At the r2SCAN+rVV10 with HSE06 band edges level, Y on Sr's site in SrLaAsSe in R3m shows a (0/+1) thermodynamic transition level above the valence band edge of 1.35 eV and a (0/+1) thermodynamic transition level below the conduction band edge of 0.02 eV.

According to r2SCAN with HSE06 band edges, Cl_O in triclinic Hf₃ZrO₈ (hafnium zirconium oxide) in P1 (Wyckoff position 1a (0.34, 0.64, 0.6)) has a number of unpaired spins in charge state +1 of 0.00, a number of unpaired spins in charge state 0 of 1 and a number of unpaired spins in charge state -1 of 0.00.

According to r2SCAN with HSE06 band edges, v_Ag in kesterite-type Ag₂ZnGeSe₄ (crystallographic site 2c, frac. coords. [0, 0.5, 0.25]) has a (-1/0) thermodynamic transition level above the valence band edge of 0.04 eV and a (-1/0) thermodynamic transition level below the conduction band edge of 1.21 eV.

At the PBE0 level, the (Si_Zr + C_O) complex in monoclinic zirconium dioxide in P2₁/c (remark: the host may rearrange around C_O–Si_Zr(+6); C_O–Si_Zr(+6) may not be converged; C_O(+6) may not be converged) shows an E_bind (positive = bound) for C_O•••••• + Si_Zr× -> (C_O–Si_Zr)•••••• of 2.05 eV.

At the DFT (r2SCAN) level, the (101̄0) surface plane of hexagonal NiNb₃S₆ (nickel niobium sulfide) in P6₃22 (top layer half a plane of Nb₂S₄, then NiNb₂S₄) shows an outward displacement of the outermost Nb atoms relative to the slab centre of -0.30 angstrom.

According to DFT (r2SCAN), neutral v_Ni in cubic Y-Ni-Al compound Y₃Ni₆Al₂ in Im3̄m (nickel chemical potential at its upper limit) has an unrelaxed E_form of 1.89 eV and a change in total magnetic moment of 0.0 μ_B.

At the r2SCAN+rVV10 level, the (1 0 0) surface plane of orthorhombic Ba₂YInTe₅ (barium yttrium indium telluride) in Cmc2₁ (top layer half a plane of Ba₂YInTe₅, then Ba₂YInTe₅) shows a γ_surf of 0.7 J m-2.

At the r2SCAN with HSE06 band edges level, Li_Sr in orthorhombic SrSnO₃ (strontium stannate) in Cmcm (in the growth environment that most promotes this defect) (remark: further charges may be stable) shows a defect formation energy at mid-gap of 0.81 eV.

At the DFT (r2SCAN) level, the (112̄0) surface plane of trigonal WFeP₈ (tungsten iron phosphide) in P3̄1c (top layer P, then P and P) shows a mean of the two principal surface stresses (tension positive) of 2.2 N/m.

According to DFT (r2SCAN), the (1 0 0) surface plane of monoclinic CaLaAl₃O₇ (calcium lanthanum aluminum oxide) in P2₁ (top layer half a plane of La, then Ca, from the bulk band edges) has an electron affinity χ of -1.5 eV.

At the r2SCAN+rVV10 level, a (1 0 1̄)-oriented monoclinic In₄(P₂S₆)₃ surface in P2₁/c (top layer S (out of In₂P₂S₆), then PS₃ (out of InP₂S₆), InPS₃ (out of InP₂S₆), In₂P₂S₅ (out of In₂P₂S₆) and InP₂S₆) shows a filled surface-state position with respect to the VB maximum of 0.12 eV and a mean of the two principal surface stresses (tension positive) of 0.0 N/m.

According to DFT (r2SCAN), the (0 1 1) surface plane of orthorhombic LaPd₅Si₂ (lanthanum palladium silicide) in Immm (top layer half a plane of La, then Pd) has an outward displacement of the outermost La atoms relative to the slab centre of -0.38 angstrom.